Sc8AlInN10 (space group P-1, No. 2) / MACE-MPA-0 (machine-learned potential) / volume per atom: 11.3 Å3/atom
half-Heusler ScPdSb (1 1 0) surface, 8.9 Å slab / DFT-r2SCAN / valence band maximum below the vacuum level: 3.87 eV
hexagonal TaB2, neutral O at an interstitial site, 24 atoms per supercell / DFT-r2SCAN / average DOS within approximately ±0.4 eV of the Fermi level: 0.265 states/eV per atom
Zr2TiN3 (space group P-3m1), Fe substituting for Ti, 1 in 4 / DFT-PBEsol / average DOS within approximately ±0.4 eV of the Fermi level: 0.358 states/eV per atom / spin polarisation near the Fermi level: -6.97 % / net spin magnetic moment per cell: 3.431 μB / highest spin moment of any atom: 3.089 μB
AuCu2AsSe2S2 (space group Cmm2, No. 35) / DFT-PBE / density: 5.900 g/cm^3 / average nearest-neighbor distance ⟨dNN⟩: 2.360 angstrom / a: 7.902 angstrom / length of lattice vector b: 7.990 angstrom / cell parameter along the c axis: 5.537 angstrom / average distance between S and its 4 nearest neighbours: 2.357 angstrom
Si2CO6 (space group C2, No. 5), neutral H at an interstitial site, 36 atoms per supercell / DFT-PBEsol / net spin magnetic moment per cell: 1 μB
InAl2As3 (11-20) surface (space group P3m1, No. 156), 4.1 Å slab / HSE06@PBE / valence band maximum below the vacuum level: 5.85 eV
AlTaCSi (space group R3m, No. 160), Ga incorporated on the Si sublattice, 1 of 7 replaced / DFT-PBE / average DOS within approximately ±0.4 eV of the Fermi level: 0.280 states/eV per atom